DFT results

crystal, space group, functional, remark, mixing enthalpy with respect to P63mc ZnS and P63mc ZnSe [meV per atom]
Zn6SeS5, P31m, optB86b-vdW+U, doubtful: it includes the strain energy of another functional's geometry, 4.024
Zn3Se2S, Cmc2_1, Stillinger-Weber (force field), -, 4.722